First-principles data

crystal & symmetry & system & method & remark & result \\
\hline
amorphous In-Zn oxide (In:Zn = 2:1) & - & H atom (of a hydroxyl; nearest O at 0.983 and 1.78 Å; its O has In at 2.27 Å (which has 6 O), In at 2.31 Å (4 O), In at 2.32 Å (6 O)) at interstitial H (charge -1; as a hydroxyl; nearest metals Zn at 2.4 Å, In at 2.6 Å, In at 2.7 Å, Zn at 2.8 Å and In at 2.9 Å) & LAK on r2SCAN geometries & such values missed their lab check, which had only other elements; a learned potential made the glass; it may ionize in a larger cell; metals trap two of the electrons, and in HSE06 such forms are almost never as stable as charge +1; includes a lasting rearrangement of the glass & quadrupole coupling C_Q of ²H 0.236 MHz; field-gradient asymmetry η 0.06 \\
gaseous MgCp(NEt2)⁻ & - & doublet, anion of: (cyclopentadienyl)(diethylamido)magnesium & ωB97X-D3(BJ) & the ion is at best metastable & Hirshfeld charge on the Mg atom 0.16 e; Hirshfeld charge on the cyclopentadienyl ligand -0.56 e; Hirshfeld charge on the diethylamido ligand -0.60 e; Hirshfeld spin population on the Mg atom 0.69; Hirshfeld spin population on the cyclopentadienyl ligand 0.16; Hirshfeld spin population on the diethylamido ligand 0.15 \\
Ru & P6$_{3}$/mmc & Zr randomly substituted for Ru, 6.2 defects per 100 lattice sites, static lattice, directionally averaged & PBEsol + Kubo-Greenwood & - & residual resistivity 27.4 μΩ cm; residual resistivity per defect concentration 4.4 μΩ cm per % of sites \\
HBr on the AlN(10-10) surface, terminated by F on the outermost Al and H on the outermost N, one per atom & - & 1.08 intact molecules per nm² & r2SCAN+rVV10 & - & deformation energy of the surface 0.02 eV; deformation energy of the adsorbate 0.00 eV; interaction energy of the deformed adsorbate and surface -0.46 eV; nonlocal dispersion term of the adsorption energy -0.15 eV; zero-point energy change on adsorption 0.04 eV; highest harmonic wavenumber of the adsorbate 2578 cm-1 \\